Calculated properties

Mg(NH3)2I2 (C2/m) / r2SCAN+rVV10 / energy above hull 0.0 meV/atom / cohesive energy 3.29 eV/atom / density 3.13 g/cm³ / formation energy with spin-orbit coupling -0.712 eV/atom